DFT results

According to r2SCAN ΔSCF, O-site N paired with Si-site P in zircon (ZrSiO4) (charge -2, atom: P with 1 N at 1.57 Å, 2 O at 1.63 Å and 1 Si at 2.30 Å, part of the defect) (remark: such values missed their lab check, which had only other elements) has a P 2p core-level binding energy shift relative to substitutional P on the Si site in charge state +1 of -4.00 eV, an initial-state term of ΔE_B(P 2p) (reference: P on the Si site, defect charge +1) of -3.41 eV and a P 2p XPS shift due to final-state effects (referenced to phosphorus substituting for silicon in the +1 charge state) of -0.59 eV.

According to HSE06 ΔSCF on r2SCAN geometries, Ga-site Cd paired with a P vacancy defect in zinc-blende gallium phosphide (charge -2, atom: P with 3 Ga at 2.32 to 2.33 Å and 1 Cd at 2.59 Å, 2.6 Å from the defect) (remark: such values missed their lab check, which had only other elements; one k-point can split like atoms by about 0.3 eV) has a ΔE_B(P 2p) relative to the perfect crystal of -1.05 eV.